Simulation summary

- Rb2ThF6 (space group P-62m): r2SCAN meta-GGA mass per unit volume 5.49 g cm⁻³, atomization energy per atom 5.27 eV atom⁻¹
- Hf2OsB2 (space group P4/mbm): r2SCAN meta-GGA mass per unit volume 14.80 g cm⁻³, decomposition energy (negative if stable) 61 meV per atom, atomization energy per atom 7.54 eV atom⁻¹, DOS at the Fermi level 0.20 per eV per atom